| Formula | Case | Theory | Remark | E_B(Zr 3d5/2) (adsorbate-free surface E_vac = 0, calibrated to one experimental line) [eV] |
|---|---|---|---|---|
| clean m-ZrO₂(1̄11) | surface Zr atom (bonded to 6 O, and to O of the adsorbate; 1.3 Å below the adsorbate-free surface's top heavy atom) beside intact adsorbed H2O2, coverage 0.75 per nm² | PBEsol ΔSCF on r2SCAN+rVV10 geometries | its lab check passed, but had no case like this; its calibration, in a metal, may not carry over; at best metastable, as a reacted form is lower; less sure for a transition metal in a compound | 186.41 |